Within DFT-PBEsol, InBiOTe (P4/nmm) is found to have a density of 8.276 g/cm³, a mean distance to the nearest neighbour of 2.732 Å, a lattice constant a of 4.053 Å, a lattice constant c of 11.42 Å and a mean distance from the In site to its 8 nearest neighbours of 3.109 Å.
Experimentally, TiCl3 (hexagonal) has a density of 2.64 g/cm³ (298 K). Within PBE+D3(BJ), TiCl3 (P-31m) is found to have a density of 2.860 g/cm³, a mean distance to the nearest neighbour of 2.410 Å, a lattice constant a of 5.941 Å, a lattice constant c of 5.859 Å and a mean distance from the Ti site to its 6 nearest neighbours of 2.410 Å.